DFT results

- hexagonal OsLa₃Ca₆ (P6₃/mmc): r²SCAN cell volume per atom 40 Å³/atom
- Cu2PdCl4 (P4/mcc): HSE computed E_g 1.1 eV
- orthorhombic Bi₃Rh₃Zr₂Hf (Imm2): r2SCAN+D4 cell volume per atom 22 Å³/atom
- ramsdellite MnO₂: r2SCAN+U+rVV10 density 4.90 g/cc, ΔE vs. competing phases 14 meV/atom; vs measured: density = 4.87 g/cm³ (ramsdellite, X-ray density)
- tetragonal CuPb₄O₅ (P422): r²SCAN highest magnetic moment on any atom 0.55 μ_B, saturation magnetization 0.00 T
- orthorhombic CoTaP (Pnma): GGA-PBE cell volume per atom 13 Å³/atom
- tetragonal RuCrBaH₆ (I4₁md): r²SCAN formation energy -0.3 eV atom⁻¹
- rhombohedral VCrO₃ (R3̄), double counting: following, kelvin: 600: PBEsol+DMFT at 600 K, paramagnetic DMFT band gap in the paramagnetic phase 0.9 eV, DMFT long-time local moment along one axis in the paramagnetic state, maximum over sites 2.9 μ_B
- rhombohedral BiCmBr₆ (R3): the free ion's multiplets theoretical free-ion effective moment per f ion at room temperature 7.7 μ_B
- monoclinic ScAsO₄ (P2/c): HSE computed direct band gap 5.00 eV
- tetragonal In₂CdLiP₃ (I4̄m2): r²SCAN cell volume per atom 23 Å³/atom
- monoclinic SbBO₃ (Cc): r2SCAN+D4 density 3.84 g/cc
- trigonal MnHfSb₂ (P3̄m1): r²SCAN density 8.45 g/cc, ΔE vs. competing phases -13 meV/atom, E_coh 4.11 eV atom⁻¹, N(E_F) 0.38 per eV per atom
- Cs3Rh8Te8 (C2/m): GGA-PBE cell volume per atom 29 Å³/atom
- cubic Fe₃BiLi₂O₈ (P4₃32), compare: mixture: RPBE volume V from the Hammer–Hansen–Nørskov functional (RPBE) 12.04 Å³/atom, ΔE_f (RPBE) -1.191 eV atom⁻¹, highest RPBE on-site magnetic moment 3.67 μ_B
- monoclinic KAsSeS (Cm), temperature: 300, doping: 20: r2SCAN's bands with HSE06's correction to the gap (with spin-orbit coupling) computed CBM − VBM energy difference with spin-orbit interaction (negative for overlap) 0.79 eV
- monoclinic TiZr₂I₆ (P2₁/m): HSE computed direct band gap 0.89 eV
- monoclinic HfO₂: r²SCAN formation energy -3.8 eV atom⁻¹; vs measured: formation enthalpy = -1144.7 kJ/mol (monoclinic, 298 K)
- monoclinic Hg₅O₄I₂ (C2/m): r2SCAN+D4 formation energy -0.3 eV atom⁻¹
- orthorhombic ordered CoTe₀.₇₅Se₀.₂₅ (Pmm2): r2SCAN+rVV10 net magnetization 0.0 μB per atom
- CuFeON(CN)5 (I4mm): r²SCAN computed direct band gap 1.90 eV
- Ra2LuBiO6 (Fm-3m): r²SCAN formation energy -2.6 eV atom⁻¹
- tetragonal Ru₄Ti₃As (P4/mmm): r²SCAN formation energy -0.7 eV atom⁻¹
- Na2PtAs2 (Cmcm): r2SCAN+rVV10 density 5.92 g/cc, E_coh 3.40 eV atom⁻¹, N(E_F) 0.25 per eV per atom
- tetragonal Zr₂ScSb (P4₂/mmc), (101) slab: r²SCAN surface energy 1.2 J/m^2
- monoclinic Si₂O₃(OH)₂·2H₂O (Cc): r²SCAN high-frequency dielectric constant ε_∞ (r2SCAN) 1.98
- orthorhombic BeCrB (Cmcm): r²SCAN cell volume per atom 9 Å³/atom
- cubic GdB₂ (Fd3̄m): r²SCAN density 8.26 g/cc, E_coh 4.93 eV atom⁻¹, N(E_F) 0.36 per eV per atom; vs measured: GdB2 (AlB2 type, P6/mmm): density = 7.96 g/cm³ (calculated from lattice constants)
- orthorhombic PbPdBa₅Si (Fmmm): r²SCAN cell volume per atom 39 Å³/atom
- orthorhombic Hf₄Gd₂O₁₁ (C222): r²SCAN formation energy -3.7 eV atom⁻¹
- hexagonal Na₃GdO₄ (P6₃/mmc): r²SCAN cell volume per atom 13 Å³/atom
- tetragonal Ga₂BeIr₂Nb₂ (P4̄m2): r²SCAN net magnetization 0.0 μB per atom